{"compound": "orthorhombic Mn₂SnBr₆", "space_group": "Pnnm, no. 58", "method": "a study of an altermagnet's splitting in HSE06 (with r2SCAN+U+rVV10's k-mesh correction)", "average altermagnetic splitting ⟨ΔE⟩ from HSE06 [eV]": 0.042}
{"compound": "tetragonal HfTiMoN", "space_group": "P4/nmm, no. 129", "method": "DFT-r2SCAN", "heat of formation [eV per atom]": -1.06}
{"compound": "tetragonal BaNi₂S₂", "space_group": "I4/mmm, no. 139", "method": "DFT-PBE", "mean atomic volume [Å³ per atom]": 18.1}
{"compound": "Bi2O2Te", "space_group": "I4/mmm", "method": "DFT-r2SCAN", "ρ_calc [g/cm^3]": 9.43, "formation energy ΔEcp relative to the most competing phases [meV atom⁻¹]": -7, "cohesive energy (E_coh) [eV per atom]": 3.46}
{"compound": "LiMgCl3", "space_group": "R-3", "method": "r2SCAN0", "theoretical band gap Eg [eV]": 8.38}
{"compound": "Ba3SrB8O16", "space_group": "P2", "method": "r2SCAN+rVV10", "shear modulus [GPa]": 33, "modulus of elasticity [GPa]": 85}
{"compound": "β-Ca₃Al₂N₄", "method": "DFT-HSE06", "theoretical band gap Eg [eV]": 3.75}
{"compound": "monoclinic K₇Sr₂Ni", "space_group": "C2/m, no. 12", "method": "DFT-r2SCAN", "magnetic moment [μB/atom]": 0.00}
{"compound": "triclinic AgCuF₅", "space_group": "P1̄, no. 2", "method": "DFT-r2SCAN", "maximum local magnetic moment [μ_B]": 0.35, "μ_0M_s [T]": 0.00, "energetic preference for ferromagnetism over the lowest-lying alternative ordering [meV per magnetic atom]": -28}
{"compound": "Cs2MgMnF6", "space_group": "P4/mmm", "system": "transition: Néel", "method": "r2SCAN+U fit to orders", "Curie-Weiss temperature from energy mapping [K]": -29, "spin-wave bandwidth (total-energy mapping method) [meV]": 3, "magnon velocity vm by energy-mapping analysis [km/s]": 1.9}
{"compound": "cubic Ba₂AlSbO₆", "space_group": "Fm3̄m, no. 225", "method": "DFT-r2SCAN", "mean atomic volume [Å³ per atom]": 12.7}
{"compound": "Bi4O5Te", "space_group": "C2/m", "method": "DFT-HSE06", "theoretical band gap Eg [eV]": 2.06}